Simulation summary

Formula; Symmetry; Case; Method; Remark; Result
tetragonal germania; -; As_Ge-F_O associate, charge +1, spin 1/2, about Cs symmetry, nucleus: O with 1 As at 1.78 Å and 2 Ge at 1.93 to 1.95 Å, 1.78 Å from the atom with the most spin; r2SCAN on HSE06 geometries; this charge is never the stable one; "quadrupole coupling eQVzz/h of ¹⁷O 8.34 MHz; net spin on the atom (in its Voronoi cell) 0.025 electrons"
monoclinic HfO2; P21/c; Sn on Hf's site next to interstitial Cu, charge +2, spin 1/2, about C1 symmetry, nucleus: O with 1 Cu at 1.91 Å, 2 Hf at 2.15 to 2.21 Å and 1 Sn at 2.17 Å, 1.91 Å from the atom with the most spin; DD-PBE0 on HSE06 geometries; the sign means little, as η is near 1; quadrupole coupling eQVzz/h of ¹⁷O -3.29 MHz
rutile stannic oxide; -; Zn_Sn, charge 0, spin 1, about C2v symmetry, nucleus: O with 2 Sn at 2.03 Å and 1 Zn at 2.08 Å, 2.92 Å from the atom with the most spin, mean of 2 alike; r2SCAN on HSE06 geometries; a lower, rearranged state exists; "quadrupole coupling eQVzz/h of ¹⁷O 5.46 MHz; net spin on the atom (in its Voronoi cell) 0.056 electrons"
alpha-quartz silicon dioxide; -; C_Si-S_O associate, charge +1, spin 1/2, about C1 symmetry, nucleus: O with 2 Si at 1.61 to 1.62 Å, 2.96 Å from the atom with the most spin; r2SCAN on HSE06 geometries; -; "quadrupole coupling eQVzz/h of ¹⁷O -4.84 MHz; net spin on the atom (in its Voronoi cell) 0.025 electrons"
cubic Y2O3; Ia-3; Hf on Y's site, charge 0, spin 1/2, on the Y site with 6 O at a mean 2.28 Å, about C1 symmetry, nucleus: O with 4 Y at 2.21 to 2.29 Å, 4.47 Å from the atom with the most spin; r2SCAN on HSE06 geometries; the sign means little, as η is near 1; quadrupole coupling eQVzz/h of ¹⁷O -0.96 MHz
m-zirconium dioxide; -; Ca_Zr, charge -1, spin 1/2, about C1 symmetry, nucleus: O with 2 Zr at 2.12 to 2.22 Å and 1 Ca at 2.28 Å, with the most spin; r2SCAN on HSE06 geometries; this charge is never the stable one; "quadrupole coupling eQVzz/h of ¹⁷O -13.5 MHz; net spin on the atom (in its Voronoi cell) 0.759 electrons"
MgO; Fm-3m; Tc on Mg's site, charge +1, spin 1, about D4h symmetry, nucleus: O with 1 Tc at 2.05 Å and 5 Mg at 2.14 to 2.19 Å, 2.05 Å from the atom with the most spin, mean of 2 alike; r2SCAN on HSE06 geometries; -; "quadrupole coupling eQVzz/h of ¹⁷O -2.30 MHz; net spin on the atom (in its Voronoi cell) 0.111 electrons"
zircon-type ZrSiO₄; -; F_O-La_Zr associate, charge +1, spin 1/2, about C1 symmetry, nucleus: O with 1 Si at 1.66 Å and 2 Zr at 2.21 to 2.30 Å, 2.26 Å from the atom with the most spin; HSE06; "the defect's images may have set the spin's place; the sign means little, as η is near 1"; "quadrupole coupling eQVzz/h of ¹⁷O 4.23 MHz; field-gradient asymmetry η 0.95"